Simulation summary

When AgCuB2Se4 [P2221, #17] is calculated with DFT-r2SCAN, the theoretical density is 5.84 g/cm³, the E_compound − E_competing phases is 78 meV atom⁻¹ and the cohesive energy (E_coh) is 3.78 eV per atom.
We ran DFT-r2SCAN on Au3Ga [Cmce, #64] and found that its theoretical density is 15.98 g/cm³, its E_compound − E_competing phases is 54 meV atom⁻¹, its cohesive energy (E_coh) is 3.34 eV per atom and its Fermi-level density of states is 0.31 per eV per atom.
We ran DFT-r2SCAN on VMn2Co3Ge3 [Ima2, #46] and found that its theoretical density is 7.89 g/cm³, its E_compound − E_competing phases is 25 meV atom⁻¹, its cohesive energy (E_coh) is 4.37 eV per atom and its Fermi-level density of states is 0.32 per eV per atom.
When gaudefroyite (Ca4Mn3O3(BO3)3(CO3)) is calculated with r²SCAN+U, the theoretical density is 3.52 g/cm³ and the E_compound − E_competing phases is -10 meV atom⁻¹. Measurements on Ca4Mn3O3(BO3)3(CO3) (P63) find a density of 3.44 g/cm³ (gaudefroyite).
When orthorhombic zinc germanium nitride [Pna21, #33] is calculated with DFT-r2SCAN, the theoretical density is 6.07 g/cm³, the E_compound − E_competing phases is -229 meV atom⁻¹ and the cohesive energy (E_coh) is 4.07 eV per atom.
We ran r²SCAN+rVV10 on xenon dihydride [R-3m, #166] (NSP calculation) and found that its theoretical density is 3.04 g/cm³ and its cohesive energy (E_coh) is 0.20 eV per atom.
We ran DFT-r2SCAN on HfTiSn2O6 [R3, #146] and found that its theoretical density is 5.46 g/cm³, its E_compound − E_competing phases is 73 meV atom⁻¹ and its cohesive energy (E_coh) is 6.09 eV per atom.
When Hg8Te [P4/m, #83] is calculated with r²SCAN+rVV10, the theoretical density is 11.98 g/cm³, the cohesive energy (E_coh) is 0.93 eV per atom and the Fermi-level density of states is 0.34 per eV per atom.
When Fe3Ni [P4/mmm, #123] is calculated with DFT-r2SCAN, the theoretical density is 8.10 g/cm³, the E_compound − E_competing phases is 27 meV atom⁻¹, the cohesive energy (E_coh) is 4.70 eV per atom and the Fermi-level density of states is 0.78 per eV per atom.
When Pt8Te [I4/mmm, #139] is calculated with r²SCAN+rVV10, the theoretical density is 19.68 g/cm³, the E_compound − E_competing phases is 110 meV atom⁻¹, the cohesive energy (E_coh) is 5.63 eV per atom and the Fermi-level density of states is 0.93 per eV per atom.
When Ba4Zn4Sn19 [I-43m] is calculated with DFT-r2SCAN, the theoretical density is 6.10 g/cm³, the E_compound − E_competing phases is 2 meV atom⁻¹ and the cohesive energy (E_coh) is 3.11 eV per atom.
We ran DFT-r2SCAN on AlReO4 [C2/m] and found that its theoretical density is 7.90 g/cm³, its E_compound − E_competing phases is 2 meV atom⁻¹ and its cohesive energy (E_coh) is 6.13 eV per atom.
When CdSb2I2 [R-3m, #166] is calculated with vdW-DF-cx, the theoretical density is 5.85 g/cm³ and the E_compound − E_competing phases is 60 meV atom⁻¹.
We ran r²SCAN+U on Rb3CuO2 [P41212] and found that its theoretical density is 4.17 g/cm³ and its E_compound − E_competing phases is 8 meV atom⁻¹.
When AsSe [Cmcm] is calculated with rev-vdW-DF2, the theoretical density is 5.85 g/cm³, the E_compound − E_competing phases is 183 meV atom⁻¹ and the Fermi-level density of states is 0.45 per eV per atom. In the lab, AsSe (monoclinic, P21/c) shows a density of 4.811 g/cm³.
We ran DFT-r2SCAN on Pt7Al3O6 [R-3m, #166] and found that its theoretical density is 13.59 g/cm³, its E_compound − E_competing phases is 28 meV atom⁻¹ and its Fermi-level density of states is 0.45 per eV per atom.